compound  space group  system  theory  result
ordered Ga₀.₅Al₀.₅Sb(112̄0) surface  R3m  6.5 Å film  PBEsol  surface energy per unit area 0.62 J m⁻²
ScInAl₂O₆  R3  -  PBE  harmonic mean of the directional hole effective masses 2.115 m0; isotropic shear modulus μ (Hill approximation) 95.26 GPa; Hill Young's modulus EH 241.6 GPa; highest Γ-point phonon frequency of the simulation cell 665.5 cm-1; energy relative to the composition-weighted average of ScAlO₃ and InAlO₃ in their R3c forms 4.529 meV per atom; Poisson's ratio (Hill) 0.268
orthorhombic nickel germanide(010) surface  Pnma  3.5 Å film  revPBE  WF 4.71 eV
ordered Cd₀.₅Hg₀.₅ZnPBr₀.₇₅Cl₀.₂₅  Fmm2  -  PET-OMAD-S (machine-learned potential)  isotropic aggregate VS 1.685 km s⁻¹; θD from the mean sound velocity 191.4 K
Ti₂CSn MAX phase  P6₃/mmc  tin-site antimony, 1 in 8  PBE  lattice parameter a 3.177 Å; c lattice constant 13.77 Å; average distance from the dopant site to its 12 nearest neighbors 3.069 Å; relative change in volume per atom -0.027 %
Ta₂NbC₃(001) surface  Immm  4.7 Å film  LDA  mean density of states in a window of roughly ±0.2 eV centred on EF 0.682 states/eV per atom
TaWS₄  Cm  ultrathin sheet, 4 layers  r2SCAN+D3(BJ)-ATM  energy of cleavage 0.35 J m⁻²
half-Heusler YNiBi  F-43m  neutral Ni-on-Y antisite, 24-atom cell  PBEsol  average outward displacement of the defect's nearest neighbors -0.154 Å; maximum host-atom displacement 0.154 Å